Computed values

## O-precovered Ru(0001) (0.25 ML, hcp sites, 2×2), surface Ru atom (bonded to 9 Ru, and to C of the adsorbate; 1.2 Å below the adsorbate-free surface's top heavy atom; one of 3 alike) beside reacted hexafluorobutadiene (split into F (on Ru) and C4F5 (on O and Ru)), surface coverage 0.99 nm⁻²
r2SCAN ΔSCF on r2SCAN+rVV10 geometries results
remark: its lab check passed, but had no case like this; other products may be lower
E_B(Ru 3d5/2) (E_F = 0, calibrated to one experimental line): 279.86 eV
Ru 3d5/2 binding energy shift relative to the substrate peak: -0.13 eV
initial-state component of the Ru 3d5/2 binding energy shift with respect to the substrate line: -0.20 eV
Ru 3d5/2 core-level shift from the substrate line (final-state part only): 0.07 eV